First-principles data

Calculations on Ba2HfOS3 in Immm (+0.5% biaxial strain in the (001) plane) with DFT-HSE06 yield a longest distance from O to its first shell of neighbours of 2.068 Å and a strain normal to the (001) plane of -0.272 %.